First-principles data

Au (Fm-3m), jump of one solute Cr atom into a neighboring Au vacancy, 2.92 Å jump with fractional vector 0, 0.5, 0.5
functional: PBEsol + a wind-force scattering model
remark: the same calculation in r2SCAN missed its lab check
wind effective charge–resistivity product K for current along the hop direction (negative if the atom is pushed with the electrons): -83 micro-ohm cm

tetragonal Al3Ta (tantalum trialuminide) (I4/mmm, tetragonal), single Al self-diffusion hop by the vacancy mechanism, Al(2b) → Al(4d) jump, d = 2.86 Å, fractional displacement (0, -0.5, 0.25), D0_22 structure
functional: PBEsol + a wind-force scattering model
remark: the same calculation in r2SCAN missed its lab check; may be far off, as the crystal has few carriers; the calculated sign isn't robust; its sign is often wrong in transition metals
wind effective charge–resistivity product K for current along the hop direction (negative if the atom is pushed with the electrons): -21 micro-ohm cm

hexagonal Ru (ruthenium) (P63/mmc, hexagonal), Sb solute–vacancy exchange jump into a neighboring Ru site, d = 2.7 Å, Δ(x, y, z) = (1, 1, 0) in fractional coordinates
functional: LAK + a wind-force scattering model
remark: the same calculation in r2SCAN missed its lab check; its sign is often wrong in transition metals
wind effective charge–resistivity product K for current along the hop direction (negative if the atom is pushed with the electrons): 108 micro-ohm cm

tetragonal Al3Zr (zirconium trialuminide) (I4/mmm, tetragonal), single Al self-diffusion hop by the vacancy mechanism, D0_23 phase, 2.83 Å hop between symmetry-equivalent Al sites (Wyckoff 4c), jump vector (-0.5, -0.5, 0) in fractional coordinates
functional: PBEsol + a wind-force scattering model
remark: the same calculation in r2SCAN missed its lab check; the calculated sign isn't robust; its sign is often wrong in transition metals
wind effective charge–resistivity product K for current along the hop direction (negative if the atom is pushed with the electrons): -7 micro-ohm cm

cubic Mo (molybdenum) (Im-3m, cubic), Ag solute–vacancy exchange jump into a neighboring Mo site, d = 2.73 Å, Δ(x, y, z) = (0.5, 0.5, 0.5) in fractional coordinates
functional: RPBE + a wind-force scattering model
remark: the same calculation in r2SCAN missed its lab check; its sign is often wrong in transition metals
wind effective charge–resistivity product K for current along the hop direction (negative if the atom is pushed with the electrons): -51 micro-ohm cm

cubic Mo3Si (trimolybdenum silicide) (Pm-3n, cubic), single Si self-diffusion hop by the vacancy mechanism, d = 4.23 Å, Δ(x, y, z) = (0.5, 0.5, 0.5) in fractional coordinates
functional: LAK + a wind-force scattering model
remark: the same calculation in r2SCAN missed its lab check; the scattering model may not suit this case; its sign is often wrong in transition metals
wind effective charge–resistivity product K for current along the hop direction (negative if the atom is pushed with the electrons): 112 micro-ohm cm

Al3Ir (P63/mmc), jump of one host Al atom into a neighboring Al vacancy, 2.8 Å jump with fractional vector 0.67, 0.33, -0.17, from the 2b Al site to the 4f Al site
functional: r2SCAN + a wind-force scattering model
remark: this method missed its lab check; the lattice has imaginary phonons in one or more functionals; its sign is often wrong in transition metals; the jump passes through an intermediate minimum
wind effective charge–resistivity product K for current along the hop direction (negative if the atom is pushed with the electrons): -80 micro-ohm cm
electromigration wind coefficient K, ρ × Z*_wind, with j ∥ c (negative = force in the direction of electron flow): -465 micro-ohm cm
wind-force coefficient K, product of the wind effective valence and the resistivity, with current normal to the c axis (negative = pushed with the electron flow): 30 micro-ohm cm

Al (Fm-3m), jump of one solute Pd atom into a neighboring Al vacancy, 2.83 Å jump with fractional vector 0, 0.5, 0.5
functional: r2SCAN + a wind-force scattering model
remark: this method missed its lab check
wind effective charge–resistivity product K for current along the hop direction (negative if the atom is pushed with the electrons): -236 micro-ohm cm

orthorhombic PdSi (palladium monosilicide) (Pnma, orthorhombic), single Si self-diffusion hop by the vacancy mechanism, d = 3.45 Å, Δ(x, y, z) = (0, -1, 0) in fractional coordinates
functional: r2SCAN + a wind-force scattering model
remark: this method missed its lab check; its sign is often wrong in transition metals; the jump passes through an intermediate minimum
wind effective charge–resistivity product K for current along the hop direction (negative if the atom is pushed with the electrons): -168 micro-ohm cm

orthorhombic NiAl3 (Pnma, orthorhombic), single Ni self-diffusion hop by the vacancy mechanism, d = 3.77 Å, Δ(x, y, z) = (0.5, 0, -0.39) in fractional coordinates
functional: RPBE + a wind-force scattering model
remark: the same calculation in r2SCAN missed its lab check; its sign is often wrong in transition metals; the jump passes through an intermediate minimum
wind effective charge–resistivity product K for current along the hop direction (negative if the atom is pushed with the electrons): -249 micro-ohm cm

Ir (Fm-3m), jump of one solute In atom into a neighboring Ir vacancy, 2.72 Å jump with fractional vector 0, 0.5, 0.5
functional: LAK + a wind-force scattering model
remark: the same calculation in r2SCAN missed its lab check; its sign is often wrong in transition metals
wind effective charge–resistivity product K for current along the hop direction (negative if the atom is pushed with the electrons): 46 micro-ohm cm

Nb (Im-3m), jump of one solute Sn atom into a neighboring Nb vacancy, 2.86 Å jump with fractional vector 0.5, 0.5, 0.5
functional: PBEsol + a wind-force scattering model
remark: the same calculation in r2SCAN missed its lab check; its sign is often wrong in transition metals
wind effective charge–resistivity product K for current along the hop direction (negative if the atom is pushed with the electrons): 84 micro-ohm cm

cubic AlPt (P213, cubic), single Pt self-diffusion hop by the vacancy mechanism, d = 3.02 Å, Δ(x, y, z) = (0.19, -0.31, 0.5) in fractional coordinates
functional: PBEsol + a wind-force scattering model
remark: the same calculation in r2SCAN missed its lab check; its sign is often wrong in transition metals
wind effective charge–resistivity product K for current along the hop direction (negative if the atom is pushed with the electrons): -445 micro-ohm cm

Al3Y (P63/mmc), jump of one host Al atom into a neighboring Al vacancy, 3.56 Å jump with fractional vector 0.57, 0.57, 0
functional: PBEsol + a wind-force scattering model
remark: the same calculation in r2SCAN missed its lab check; its sign is often wrong in transition metals
wind effective charge–resistivity product K for current along the hop direction (negative if the atom is pushed with the electrons): -187 micro-ohm cm

cubic Cu (copper) (Fm-3m, cubic), Mo solute–vacancy exchange jump into a neighboring Cu site, d = 2.53 Å, Δ(x, y, z) = (0, 0.5, 0.5) in fractional coordinates
functional: PBEsol + a wind-force scattering model
remark: the same calculation in r2SCAN missed its lab check; not relaxed in its magnetic state
wind effective charge–resistivity product K for current along the hop direction (negative if the atom is pushed with the electrons): -989 micro-ohm cm

hexagonal Al3Zr4 (P6/mmm, hexagonal), single Al self-diffusion hop by the vacancy mechanism, d = 2.72 Å, Δ(x, y, z) = (0.5, 0.5, 0) in fractional coordinates
functional: RPBE + a wind-force scattering model
remark: the same calculation in r2SCAN missed its lab check; its sign is often wrong in transition metals
wind effective charge–resistivity product K for current along the hop direction (negative if the atom is pushed with the electrons): 24 micro-ohm cm